{"compound": "AlN (wurtzite), Zn content 16.7% and Zr content 16.7% of cation sites", "system": "(0001) film at -2% biaxial strain, one quasi-random Al32Zn8Zr8N48 cell", "method": "r2SCAN+rVV10", "effective coordination number of Al": 4.0, "mean bond length of Al [Å]": 1.883, "effective coordination number of Zn": 3.9, "mean bond length of Zn [Å]": 2.019, "effective coordination number of Zr": 3.9, "mean bond length of Zr [Å]": 2.049}
{"compound": "tetragonal (P42/nmc) HfO2:Al with Al at a cation-site fraction of 6.25% and compensating V_O at an O-site fraction of 1.56%", "system": "clamped to the polar phase's (001) plane at +2% biaxial strain, in its own lowest orientation, one quasi-random Hf30Al2O63 cell", "method": "r2SCAN+rVV10", "remark": "the tetragonal cell is distorted, and is tetragonal only on average", "effective coordination number of Al": 4.0, "mean bond length of Al [Å]": 1.798, "effective coordination number of Hf": 6.2, "mean bond length of Hf [Å]": 2.126, "effective coordination number of O": 3.0, "mean bond length of O [Å]": 2.099}
{"compound": "wurtzite Al0.75Sc0.25N with B on 12.5% of the cation sites", "system": "stress-free, one quasi-random Al30Sc12B6N48 cell", "method": "r2SCAN+rVV10", "effective coordination number of Al": 4.0, "mean bond length of Al [Å]": 1.895, "effective coordination number of B": 3.1, "mean bond length of B [Å]": 1.526, "effective coordination number of Sc": 4.0, "mean bond length of Sc [Å]": 2.085}
{"compound": "Al0.75Sc0.25N (wurtzite), O content 6.25% of anion sites, compensating cation vacancies 2.08% of cation sites", "system": "(0001) film at -1% biaxial strain, one quasi-random Al35Sc12N45O3 cell", "method": "r2SCAN+rVV10", "effective coordination number of Al": 4.0, "mean bond length of Al [Å]": 1.887, "effective coordination number of Sc": 4.1, "mean bond length of Sc [Å]": 2.064, "effective coordination number of N": 3.8, "mean bond length of N [Å]": 1.919}